{"formula": "gaseous SbMe2", "case": "name: dimethylantimony", "xc": "binary-encounter-Bethe (BEB) theory on Hartree-Fock orbitals with an ωB97M-V threshold", "remark": "this method missed its lab check", "peak total electron-impact ionisation cross-section [Å²]": 11.1}
{"formula": "glassy Ga2O3", "case": "Ga atom (bonded to 4 O; 3.44 Å from the defect) at interstitial H (charge -1; as H on metal; nearest metals Ga at 1.6 Å, Ga at 1.8 Å, Ga at 3.3 Å, Ga at 3.3 Å and Ga at 3.4 Å)", "xc": "HSE06 on r2SCAN geometries", "remark": "such values missed their lab check; a learned potential made the glass; usually not the lowest form at this charge", "C_Q (e²qQ/h) of ⁷¹Ga [MHz]": -14.1}
{"formula": "gas-phase dissociative ionization e⁻ + AlCl3(PMe3) → AlCl3⁺ + PMe3 + 2 e⁻", "xc": "CCSD(T)//ωB97X-D3(BJ)", "remark": "not checked against measurements", "thermodynamic threshold energy at 0 K [eV]": 13.08}
{"formula": "gas-phase oxidative addition of HBr to RhCl(CO)2 to form RhHBrCl(CO)2", "xc": "ωB97M-V//ωB97X-D3(BJ)", "κ_Eckart (highest TS, 100 °C)": 1, "κ_Eckart (highest TS, 200 °C)": 1, "κ_Eckart (highest TS, 300 °C)": 1, "κ_Eckart (highest TS, 400 °C)": 1}